With r2SCAN meta-GGA, we obtain for VTi2Si2 (space group #127) a volumetric mass density of 4.668 g/cm3, an average nearest-neighbor distance of 2.453 Å, an a-axis lattice constant of 6.446 Å, a unit-cell edge length c of 3.473 Å and an avg. distance from V to its 4 NNs of 2.530 Å.

With DFT (PBEsol), we obtain for Cu2SiO4 (space group #122) (+1.6% biaxial strain in the (001) plane) a DOS within ~0.4 eV of E_F of 0.899 states/eV per atom, an electron spin polarization in an energy window around E_F of -20.53 % and a maximum atom-resolved spin moment of 0.273 Bohr magnetons.

Calculations on LaAgPb (space group P63mc) with HSE06 hybrid DFT yield an atomic volume of 27.6 A^3/atom.

Calculations on RuMn4Ta (space group #216) (-2% biaxial strain in the (111) plane) with HISS yield a DOS within ~0.2 eV of E_F of 0.483 states/eV per atom, an E(ε) − E(0) of 16.58 meV/atom and a direction-averaged in-plane stress σ_ip (positive for tension) of -11.24 GPa.

With GW (G₀W₀@r2SCAN), we obtain for Cu3Sc3SiSe8 (space group P-4) a calculated min. direct gap of 2.153 eV.

With MACE-MPA-0+D3(BJ) (machine-learned potential), we obtain for Zn5S2SeTe2 (space group R3m) (+1.5% uniaxial strain along [1-100]) a lowest zone-center optical phonon frequency (negative if imaginary) of 26.89 cm^-1.

With DFT (PBEsol), we obtain for Y2O2Te (space group P-3m1) (remark: without LO-TO splitting) a maximum zone-center phonon frequency (no LO-TO splitting) of 446 cm^-1.

Calculations on ordered Ba0.5Sr0.5PbBr4 (space group #2) with DFT-LDA (remark: doubtful) yield an electron effective mass m* of 0.53 mₑ.